We ran r²SCAN+rVV10 on ZrO₂, polar orthorhombic phase (Pca21) ((001) film, biaxial strain ε = -1%, uniform switching, spacer layer becoming polar and polar layer becoming spacer) and found that its VTS per cation is 33.51 Å^3 and its calculated energy band gap (at the transition state) is 4.7 eV.
We ran r²SCAN+rVV10 on polar Pca21 HfO₂ containing 12.5 Al atoms per 100 cation sites and 3.12 compensating vacancies per 100 O sites (dopants successively filling adjacent cation sheets normal to [001]) (Pbcm-mediated uniform switching, O displaced through the metal planes, Hf₂₈Al₄O₆₂ supercell, no external stress) and found that its VTS per cation is 32.00 Å^3 and its calculated energy band gap (at the transition state) is 4.2 eV.
We ran r²SCAN+rVV10 on Y,Sc-codoped polar orthorhombic (Pca2_1) Hf₀.₅Zr₀.₅O₂ with Y on 3.12% and Sc on 3.12% of the cation sites and compensating vacancies on 1.56% of the O sites (unstressed, one Hf₁₅Zr₁₅YScO₆₃ SQS, uniform polarization inversion, polar → tetragonal → reversed polar) and found that its VTS per cation is 33.64 Å^3 and its calculated energy band gap (at the transition state) is 4.2 eV.
When orthorhombic Hf₀.₅Zr₀.₅O₂ (Pbcn, nonpolar) doped with 6.25 cation% Y and 3.12 anion% F (0 GPa, Hf₁₅Zr₁₅Y₂O₆₂F₂ quasirandom supercell, single configuration) is calculated with r²SCAN+rVV10, the volume per cation site is 36.81 Å^3.
We ran r²SCAN+rVV10 on ZrO₂:Ti (Pca2₁, Ti on 6.25% of cation sites) ((111) film, -1% epitaxial strain, one Zr₃₀Ti₂O₆₄ SQS supercell) and found that its volume per cation site is 33.18 Å^3, its average polar distortion amplitude per anion, measured from the fluorite positions is 0.295 Å and its (σxx + σyy)/2 with z along the plane normal, tensile positive is -3.9 GPa.
We ran r²SCAN+rVV10 on polar orthorhombic HfO₂ (space group Pca2_1) with 6.25% of the cations replaced by Al and 3.12% of the anions replaced by F (unstressed, one Hf₃₀Al₂O₆₂F₂ SQS, uniform polarization inversion, polar → tetragonal → reversed polar) (remark: the tetragonal structure is distorted) and found that its VTS per cation is 33.19 Å^3 and its calculated energy band gap (at the transition state) is 5.1 eV.
When Pca2₁ HfO₂ with 3.12% Ba on cation sites, compensated by vacancies on 1.56% of O sites ((001) layer under equibiaxial strain of +2%, one Hf₃₁BaO₆₃ special quasi-random cell, domain-wall-free polarization reversal through the tetragonal phase) is calculated with r²SCAN+rVV10 (remark: the tetragonal structure is no minimum here, so the path may pass by others), the VTS per cation is 34.58 Å^3 and the calculated energy band gap (at the transition state) is 4.6 eV.
We ran r²SCAN+rVV10 on wurtzite ZnO doped with 66.7% Mg on the cation sites ((0001) film, 0% epitaxial strain, one Mg₃₂Zn₁₆O₄₈ SQS supercell) and found that its volume per cation site is 23.44 Å^3, its c/a is 1.566, its average internal parameter u is 0.3880 and its (σxx + σyy)/2 with z along the plane normal, tensile positive is 0.0 GPa.
We ran r²SCAN+rVV10 on Lu/Ta co-substituted Pca2₁ HfO₂ (Lu on 3.12% of cation sites, Ta on 3.12% of cation sites) (0 GPa, Hf₃₀LuTaO₆₄ quasirandom supercell, single configuration) and found that its volume per cation site is 33.14 Å^3 and its average polar distortion amplitude per anion, measured from the fluorite positions is 0.286 Å.
When Hf₀.₅Zr₀.₅O₂:Si (Pca2₁, Si on 6.25% of cation sites) (lattice-matched to the polar phase's (001) plane under +2% biaxial strain, own minimum-energy orientation, cation disorder from a single Hf₁₅Zr₁₅Si₂O₆₄ SQS) is calculated with r²SCAN+rVV10, the volume per cation site is 34.39 Å^3 and the (σxx + σyy)/2 with z along the plane normal, tensile positive is 4.4 GPa.
We ran r²SCAN+rVV10 on AlN (wurtzite), Zr content 6.25% of cation sites, compensating cation vacancies 2.08% of cation sites ((0001) film, -3% epitaxial strain, one Al₄₄Zr₃N₄₈ SQS supercell) and found that its volume per cation site is 20.44 Å^3, its c/a is 1.656, its average internal parameter u is 0.3771 and its (σxx + σyy)/2 with z along the plane normal, tensile positive is -14.4 GPa.
When zinc blende GaN co-doped with 12.5% Mg and 12.5% Zr on the cation sites (0 GPa, Ga₃₆Mg₆Zr₆N₄₈ quasirandom supercell, single configuration) is calculated with r²SCAN+rVV10, the volume per cation site is 23.97 Å^3.
When wurtzite AlN doped with 16.7% Gd on the cation sites ((0001) film, -3% epitaxial strain, one Al₄₀Gd₈N₄₈ SQS supercell) is calculated with r²SCAN+rVV10, the volume per cation site is 22.15 Å^3, the c/a is 1.667, the average internal parameter u is 0.3751 and the (σxx + σyy)/2 with z along the plane normal, tensile positive is -11.9 GPa.
We ran r²SCAN+rVV10 on Pca2₁ Hf₀.₅Zr₀.₅O₂ with 6.25% Y on cation sites, compensated by vacancies on 1.56% of O sites ((111) film, +2% epitaxial strain, one Hf₁₅Zr₁₅Y₂O₆₃ SQS supercell) and found that its volume per cation site is 34.61 Å^3, its average polar distortion amplitude per anion, measured from the fluorite positions is 0.249 Å and its (σxx + σyy)/2 with z along the plane normal, tensile positive is 6.3 GPa.
When Pca2₁ Hf₀.₅Zr₀.₅O₂ with 3.12% Ba on cation sites, compensated by vacancies on 1.56% of O sites (zero external stress, single Zr₁₆Hf₁₅BaO₆₃ SQS cell, concerted ferroelectric switching by O migration across the cation layers via Pbcm) is calculated with r²SCAN+rVV10, the VTS per cation is 33.10 Å^3 and the calculated energy band gap (at the transition state) is 4.1 eV.
We ran r²SCAN+rVV10 on tetragonal (P42/nmc) Hf0.5Zr0.5O2 with Mg on 3.12% of the cation sites and compensating vacancies on 1.56% of the O sites (clamped to the polar phase's (001) plane at -3% biaxial strain, in its own lowest orientation, one quasi-random Zr16Hf15MgO63 cell) and found that its volume per cation site is 32.41 Å^3 and its (σxx + σyy)/2 with z along the plane normal, tensile positive is -9.2 GPa.
When Pca2₁ Hf₀.₅Zr₀.₅O₂ with 6.25% Ga on cation sites, compensated by vacancies on 1.56% of O sites ((001) layer under equibiaxial strain of +2%, one Hf₁₅Zr₁₅Ga₂O₆₃ special quasi-random cell, domain-wall-free polarization reversal through the tetragonal phase) is calculated with r²SCAN+rVV10 (remark: the tetragonal structure is distorted), the VTS per cation is 34.47 Å^3 and the calculated energy band gap (at the transition state) is 3.9 eV.
We ran r²SCAN+rVV10 on tetragonal (P42/nmc) Hf0.5Zr0.5O2 with Ba on 6.25% of the cation sites and compensating vacancies on 3.12% of the O sites (clamped to the polar phase's (111) plane at -2% biaxial strain, in its own lowest orientation, one quasi-random Hf15Zr15Ba2O62 cell) (remark: the tetragonal cell is distorted, and is tetragonal only on average) and found that its volume per cation site is 33.95 Å^3 and its (σxx + σyy)/2 with z along the plane normal, tensile positive is -3.5 GPa.
When La,Ce-codoped polar orthorhombic (Pca2_1) ZrO₂ with La on 6.25% and Ce on 3.12% of the cation sites and compensating vacancies on 1.56% of the O sites (zero external stress, single Zr₂₉La₂CeO₆₃ SQS cell, concerted ferroelectric switching by O migration across the cation layers via Pbcm) is calculated with r²SCAN+rVV10, the VTS per cation is 34.07 Å^3 and the calculated energy band gap (at the transition state) is 2.2 eV.
When Pca2₁ Hf₀.₅Zr₀.₅O₂ with 3.12% Ca on cation sites, compensated by vacancies on 1.56% of O sites ((001) film, +2% epitaxial strain, one Zr₁₆Hf₁₅CaO₆₃ SQS supercell) is calculated with r²SCAN+rVV10, the volume per cation site is 34.63 Å^3, the average polar distortion amplitude per anion, measured from the fluorite positions is 0.254 Å and the (σxx + σyy)/2 with z along the plane normal, tensile positive is 8.1 GPa.
When Hf₀.₅Zr₀.₅O₂:Sn (Pca2₁, Sn on 6.25% of cation sites) ((001) film, 0% epitaxial strain, one Hf₁₅Zr₁₅Sn₂O₆₄ SQS supercell) is calculated with r²SCAN+rVV10, the volume per cation site is 33.51 Å^3, the average polar distortion amplitude per anion, measured from the fluorite positions is 0.281 Å and the (σxx + σyy)/2 with z along the plane normal, tensile positive is 0.0 GPa.
We ran r²SCAN+rVV10 on antipolar orthorhombic (Pbca) ZrO2 with Y on 3.12% of the cation sites and Ta on 3.12% of the cation sites (stress-free, one quasi-random Zr30YTaO64 cell) and found that its volume per cation site is 33.70 Å^3.
We ran r²SCAN+rVV10 on ZrO₂:Ge (Pca2₁, Ge on 6.25% of cation sites) ((001) film, +1% biaxial strain, one Zr₃₀Ge₂O₆₄ SQS, lowest-barrier unconstrained switching path found, 32 f.u.) and found that its VTS per cation is 34.40 Å^3 and its calculated energy band gap (at the transition state) is 4.5 eV.
We ran r²SCAN+rVV10 on polar orthorhombic (Pca21) ZrO2 with N on 1.56% of the anion sites and F on 1.56% of the anion sites (no applied stress or strain, modeled with a Zr₃₂O₆₂NF cell) and found that its volume per cation site is 33.98 Å^3 and its average polar distortion amplitude per anion, measured from the fluorite positions is 0.286 Å.